Calculated properties

r²SCAN run on hexagonal Sc3Co2In4 (P-6, No. 174), neutral antisite scandium on the indium sublattice (Sc_In) (10-fold site), supercell of 27 atoms finished: max. displacement of host atoms = 0.107 angstrom
r²SCAN run on monoclinic LaZnHfAs3 (P21/m, No. 11), neutral interstitial zinc (Zn_i), supercell of 24 atoms finished: max. displacement of host atoms = 0.129 angstrom
r²SCAN run on rhombohedral Sr2IrNi (R3m, No. 160), neutral interstitial strontium (Sr_i), supercell of 28 atoms finished: max. displacement of host atoms = 0.507 angstrom
HSE run on rhombohedral Sc6ReO12 (R-3, No. 148), neutral interstitial helium (He_i), supercell of 38 atoms finished: max. displacement of host atoms = 0.077 angstrom
r2SCAN+D3(BJ) run on monoclinic Al2Se5 (C2/m, No. 12), neutral interstitial selenium (Se_i), supercell of 35 atoms finished: max. displacement of host atoms = 0.644 angstrom
r²SCAN run on hexagonal Nb2Mn3Ir (P63/mmc, No. 194), neutral vacancy on the manganese sublattice (V_Mn), supercell of 36 atoms (remark: doubtful) finished: max. displacement of host atoms = 0.170 angstrom
r²SCAN run on tetragonal PdAu6Cu (P4/mmm, No. 123), neutral interstitial oxygen (O_i), supercell of 32 atoms finished: max. displacement of host atoms = 0.352 angstrom
r²SCAN run on orthorhombic CrAl (Imma, No. 74), neutral vacancy on the chromium sublattice (V_Cr), supercell of 36 atoms (remark: doubtful) finished: max. displacement of host atoms = 0.128 angstrom